Computed values

## rutile (TiO₂), boron incorporated on the titanium sublattice (B_Ti)
DD-RSH-CAM results
remark: this method missed its lab check
(3+/2+) thermodynamic transition level above the valence band edge: 1.21 eV
(3+/2+) thermodynamic transition level below the conduction band edge: 2.86 eV
(2+/-) thermodynamic transition level above the valence band edge: 1.34 eV
(2+/-) thermodynamic transition level below the conduction band edge: 2.74 eV

## 2H-WSe₂ (P63/mmc) with a substitutional Ta_W density of 3.2×10²⁰ cm⁻³ (2% of the W sublattice), bulk layered compound, periodic impurities in the neutral charge state, lattice vectors from r2SCAN+rVV10 before doping, SOC off
r2SCAN on r2SCAN+rVV10 geometries results
remark: the same calculation in HSE06 missed its lab check
theoretical host band gap change from the same number of free holes alone (jellium countercharge, no dopant atoms): 0.005 eV

## SiHCl₃/Ge(100)-(2×1)-H (one H bonded to each dimer atom), molecular adsorption, coverage 0.78 nm⁻²
ωB97M-V//r2SCAN+rVV10 results
remark: not checked against measurements
E_ad (negative values indicate attraction to the surface): -0.42 eV

## the gas-phase reaction HfCl3(NCO) → HfCl3 + NCO
a collision-limit estimate on PBE0-D3(BJ) results
remark: not checked against measurements
upper-limit estimate of log10(k_∞ / s⁻¹) at T = 200 °C: -38.2
upper-limit estimate of log10(k_∞ / s⁻¹) at T = 300 °C: -28.3
upper-limit estimate of log10(k_∞ / s⁻¹) at T = 400 °C: -21.4

## hydroxyl-terminated α-Al₂O₃(0001) at a bridging OH coverage of 15.3 nm⁻², C atom (bonded to 3 H and O; one of 4 alike) of intact adsorbed Sn(OMe)4, surface coverage 0.73 nm⁻²
HSE06 ΔSCF on r2SCAN+rVV10 geometries results
remark: not checked against measurements
core-level C 1s binding-energy shift (relative to C bonded to 3 H and O in gaseous Sn(OMe)4): -1.54 eV

## C₂H₆(ads) → 2 CH₃(ads) on Rh(111)
r2SCAN+rVV10//rev-vdW-DF2 results
remark: the same calculation in rev-vdW-DF2 missed its lab check; the slab's lower magnetic state isn't used
forward barrier E_a,fwd, referenced to the adsorbed reactant: 1.96 eV
transition-state energy referenced to the vapour-phase reactant: 1.56 eV

## MgF₂(s) [P42/mnm], etch reaction MgF2(s) + CO(g) → MgF2(CO)(g)
rev-vdW-DF2//r2SCAN+rVV10 results
remark: only r2SCAN+rVV10 has a lab check's verdict
overall reaction energy per atom removed: 3.40 eV

## W(110) with Pd in a quarter of its top layer
r2SCAN+rVV10 results
remark: the added element's arrangement is assumed
electron work function: 4.87 eV

## zinc-blende Si₀.₅Ge₀.₅, mercury incorporated on the silicon sublattice (Hg_Si), an ordered alloy, charge -2, atom: Ge with 3 Si at 2.37 Å and 1 Hg at 2.51 Å, 2.5 Å from the defect
r2SCAN ΔSCF results
remark: such values missed their lab check; one k-point can split like atoms by about 0.3 eV
Ge 2p core-level shift relative to the perfect crystal: -1.14 eV
initial-state contribution to the Ge 2p core-level shift relative to the perfect crystal: -1.08 eV
final-state relaxation contribution to the Ge 2p BE shift from the perfect-lattice value: -0.06 eV

## reaction Pt(CH3)3(Cp)* + H* → Pt(CH3)3* + CpH* on Si-terminated PtSi(011) (axes b < a < c)
harmonic transition-state theory on rev-vdW-DF2 results
remark: this method missed its lab check on barriers; the path may rise further; a much lower path may exist; only an estimate, as no saddle converged
log10 k_fwd (s⁻¹ per site, unit coverages) at 200 °C: 0.0
log10 k_fwd (s⁻¹ per site, unit coverages) at 300 °C: 2.0
log10 k_fwd (s⁻¹ per site, unit coverages) at 400 °C: 3.4
log₁₀(k_−1/s⁻¹), reverse step, per site with θ = 1 for each reacting adsorbate, T = 300 °C: -16.7

## Ga₂NiLa [No. 65], r2SCAN-optimized geometry with lattice parameters a < c < b
DFT-HSE06 results
ballistic conductance per unit area across the (001) plane: 0.691 ×10¹⁵ S/m²
ballistic conductance per unit area across the (100) plane: 0.625 ×10¹⁵ S/m²
ballistic conductance per unit area across the (010) plane: 0.235 ×10¹⁵ S/m²
ballistic conductance per unit area across the (110) plane: 0.612 ×10¹⁵ S/m²
ballistic conductance per unit area across the (101) plane: 0.682 ×10¹⁵ S/m²
ballistic conductance per unit area across the (011) plane: 0.676 ×10¹⁵ S/m²

## amorphous InGaZnO4, In atom (bonded to 5 O; 3.98 Å from the defect) at an O vacancy (charge +2; the missing O was bonded to 2 In and 1 Zn; nearest metals Zn at 2.0 Å, In at 2.1 Å, In at 2.3 Å, Zn at 2.7 Å and Zn at 3.1 Å)
DFT-r2SCAN results
remark: such values missed their lab check, which had only other elements; a learned potential made the glass
¹¹⁵In NQCC (C_Q): 334 MHz
asymmetry parameter η of the electric field gradient tensor: 0.30

## clean RuAl(110) slab, surface Al atom (bonded to 6 Ru and 3 Al, and to 2 C and Cr of the adsorbate; 0.1 Å below the adsorbate-free surface's top heavy atom; one of 2 alike) beside intact adsorbed Cr(CO)6, surface coverage 1.00 nm⁻²
PBEsol ΔSCF on r2SCAN+rVV10 geometries results
remark: its lab check passed, but had no case like this; at best metastable, as a reacted form is lower
Al 2p3/2 chemical shift referenced to the substrate's own Al 2p3/2 line: 0.68 eV

## fluorinated bixbyite In2O3(111), with 3.4 F per nm², reaction In* + 3 F* + SiBr4(g) → In vacancy + InF2Br(g) + SiFBr3(g) at a top In atom (originally bonded to 3 O and 3 F), 1.78 nm² cell
HSE06-D3(BJ)//r2SCAN+rVV10 results
remark: r2SCAN+rVV10 missed its lab check on which materials etch
overall reaction energy per atom removed: 4.79 eV

## amorphous In-Ga-Zn oxide (In:Ga:Zn = 1:4:1), O atom (neighbours Ga at 1.84 Å (which has 4 O), Ga at 1.89 Å (3 O), In at 2.13 Å (6 O); 3.03 Å from the defect) at an O vacancy (charge +1; the missing O was bonded to 1 In and 2 Ga; nearest metals Ga at 1.8 Å, Ga at 2.0 Å, In at 3.1 Å, Ga at 3.2 Å and Zn at 3.3 Å)
DFT-r2SCAN results
remark: not checked against measurements; a learned potential made the glass; this form is never the stable one in HSE06
one-third of the trace of the ¹⁷O hyperfine tensor: -66.0 MHz
oxygen-17 principal hyperfine parameter A of smallest magnitude: -53.4 MHz
intermediate-magnitude ¹⁷O A-tensor principal component: -53.7 MHz
largest-magnitude principal value of the ¹⁷O hyperfine tensor: -90.9 MHz

## aqueous-phase reaction GeH(GeH₃)(SiH₃)-GeH₃ + H2O (Ge–Ge cleavage, SiGe cluster model), 3 additional explicit water molecules, pure water, direct pathway without an adduct, not the lowest path found
ωB97M-V/SMD//B3LYP-D4 results
remark: this method missed its lab check; rough, as a constrained structure stands in for a saddle; ωB97M-V's barriers for Ge and SiGe are far above those from measured etch rates
Gibbs free energy barrier at 25 °C (largest rise from the reactants or any preceding minimum): 178.0 kJ/mol

## a-Ta₂O₅ with an OH site density of 4.7 sites/nm², tetrakis(dimethylamido)hafnium adsorbed, slab cell with a surface area of 1.27 nm²
transition-state theory on HSE06-D3(BJ)//r2SCAN+rVV10 results
remark: not checked against measurements; one patch of a glass that a learned potential made; the slab has a lower form
Arrhenius E_a for molecular desorption at 250 °C: 2.03 eV
log10 k_des (k_des in s⁻¹) for desorption of the intact molecule at 150 °C: -1.3
log10 k_des (k_des in s⁻¹) for desorption of the intact molecule at 250 °C: 3.3
log10 k_des (k_des in s⁻¹) for desorption of the intact molecule at 350 °C: 6.5
log10 k_des (k_des in s⁻¹) for desorption of the intact molecule at 450 °C: 8.7

## MoF₆ adsorbed on single-layer WSe₂ without a substrate, molecular adsorption, coverage 0.66 nm⁻²
r2SCAN+rVV10 results
remark: the gap nearly closes, so it's sensitive to the cell and method
min. nonbonded d(F···Se), F in adsorbate, Se in surface: 3.28 Å
largest Mo-F bond length change upon adsorption: 0.017 Å

## cluster of 6 Mo atoms on the bare monoclinic HfO₂(-111) surface, prior to any reaction with the substrate
DFT-PBEsol results
remark: the same calculation in r2SCAN+rVV10 missed its lab check
energy of the heaped or upright form less the flat-lying form: -1.66 eV

## (0001) surface of GaN, hydrogen-terminated away from the reaction site, reaction InCH3(g) + NH2* → NH(InH(CH3))* (insertion in a surface bond) at a surface Ga atom, H adatoms at 0.75 per surface atom, one of them on an adjacent Ga, 1.05 nm² cell
HSE06-D3(BJ)//r2SCAN+rVV10 results
remark: not checked against measurements; the surface rearranged as it relaxed
forward reaction barrier from the adsorbed state: 3.13 eV
E_TS − E(separated reactants): 0.32 eV
activation energy of the reverse reaction: 1.84 eV

## gaseous Ru(C6H6)(C4H6), name: (benzene)(butadiene)ruthenium
ωB97M-V without VV10//ωB97X-D3(BJ) results
μ_tot: 2.37 D

## the reaction PF* → F* + P* on Ru/Si-terminated CsCl-type RuSi(110)
RPBE//rev-vdW-DF2 results
remark: not checked against measurements
reaction energy relative to isolated adsorbed species, without coadsorbate interactions: -0.50 eV

## MoP [No. 187], freestanding (0001) thin film (t = 0.48 nm), 3-atomic-layer slab, P termination on both surfaces, 300 K, current ∥ [11-20]
PBEsol on rescaled r2SCAN geometries results
remark: not checked against measurements; a lower magnetic state may have been missed
Sharvin conductance per unit width with E_F shifted by -0.2 eV: 8.40 G₀/nm
Sharvin conductance per unit width with E_F shifted by -0.1 eV: 7.96 G₀/nm
Sharvin conductance per unit width with E_F shifted by +0.1 eV: 8.22 G₀/nm
Sharvin conductance per unit width with E_F shifted by +0.2 eV: 8.22 G₀/nm

## model SiOCH: methylated a-SiO₂, 2.8 Si-CH₃ nm⁻², 1.4 OH nm⁻², bis(ethylcyclopentadienyl)ruthenium adsorbed on a full inhibitor layer of acetic acid (bound by AcOH + OH* → C2H3O2* + H2O; 0.7 per nm²), slab cell with a surface area of 1.45 nm²
r2SCAN+rVV10 results
remark: not checked against measurements; one patch of a glass that a learned potential made; the slab may have a lower form
adsorption energy of the intact molecule, negative when bound: -0.69 eV

## otherwise H-passivated (110) surface of Si, band of the Si-H stretch of SiH bonded to three Si (one mode per cell) at the reacting site before the step SiH2Cl* → SiH* + HCl(g) (at two bonded surface atoms (Ge-SiH2Cl and Ge-H)), A_cell = 1.3 nm²
r2SCAN+rVV10 results
remark: not checked against measurements; this method's intensities are noisy on Si and Ge, and weak ones by twofold or more
infrared intensity per cell for polarization perpendicular to the surface: 11 km/mol

## Ta3B2 [P4/mbm], averaged over orientations, single crystal with fully diffuse surfaces
r2SCAN + spin-orbit coupling + a Boltzmann size-effect model results
remark: not checked against measurements; its bulk resistivity comes from a calculation that missed its lab check
electrical resistivity at T = 295 K for a square cross-section interconnect line with 5 nm width: 43.0 uOhm cm
electrical resistivity at T = 295 K for a square cross-section interconnect line with 10 nm width: 26.6 uOhm cm
electrical resistivity at T = 295 K for a square cross-section interconnect line with 20 nm width: 18.2 uOhm cm
electrical resistivity at T = 295 K for a square cross-section interconnect line with 50 nm width: 13.2 uOhm cm

## the reaction Ru(cyclo[CH2CHCHCHCHCH])* → Ru* + cyclo[CH2CHCHCHCHCH]* on Ru(10-15)
optB88-vdW//rev-vdW-DF2 results
remark: the same calculation in rev-vdW-DF2 missed its lab check; DFT didn't follow the whole path
forward barrier E_a,fwd, referenced to the adsorbed reactant: 1.13 eV

## TiN (100), bare, reaction Mo(NMe2)4 → C8H23MoN4* + H* (by C-H scission, on the surface's metal atoms; Mo(NMe2)4 = tetrakis(dimethylamido)molybdenum) at a full inhibitor layer of aniline (bound by aniline → C6H6N* + ½ H2; 4.5 per nm²), less one molecule per cell,, 1.78 nm² periodic slab, gas held at 10 Pa
transition-state theory on rev-vdW-DF2//r2SCAN+rVV10 results
remark: not checked against measurements; from a constrained structure, not a true saddle; other bonds change too; with estimated vibrations
log10(k_rev/s⁻¹) at 250 °C: 8.2

## bare Mo(110), surface Mo atom (bonded to 10 Mo, and to Cl and Mo of the adsorbate; 0.1 Å above the adsorbate-free surface's top heavy atom; one of 2 alike) beside the adsorbed product of the step MoCl3* → MoCl2* + Cl* (earlier: MoCl5 dissociates at its bond to Cl, then the fragment gives Cl to the face), coverage 0.89 per nm²
r2SCAN on r2SCAN+rVV10 geometries results
remark: the product may have lower forms
Bader charge on Mo in the ground state: 0.18 e
atoms-in-molecules (AIM) charge on Mo with the core vacancy present and its charge counted: -0.26 e

## gas-phase reaction WF6 + Si(OH)(CH3)(OSiH3)2 → W(OSi(CH3)(OSiH3)2)F5 + HF, second reactant: a molecular model of a silanol beside a methyl; surface modeled: a low-k organosilicate
ωB97M-V//ωB97X-D3(BJ) results
remark: not checked against measurements
enthalpic barrier at 298 K from infinitely separated reactants along the singlet reaction path: 45.2 kJ/mol

## gas-phase ion-pair formation e⁻ + GeCl2(OiPr) → GeCl2⁻ + OiPr⁺ (rearranged) + e⁻
B2GP-PLYP-D3(BJ)//ωB97X-D3(BJ) results
remark: not checked against measurements
minimum energy thermochemically required for the reaction at 0 K: 6.05 eV

## pristine (111) facet of Au, ordered monolayer of the thiol C11H24S (R-SH → RS* + ½ H2, R = undecyl)
rev-vdW-DF2 results
remark: not checked against measurements; without the metal adatoms that real thiolates bind; without the herringbone reconstruction; a small difference, which magnifies errors
ΔE_rxn per additional molecule for a coverage change from 3.92 to 4.58 nm⁻² (exothermic if negative): -1.5 eV
ΔE_rxn per additional molecule for a coverage change from 4.58 to 5.49 nm⁻² (exothermic if negative): -0.5 eV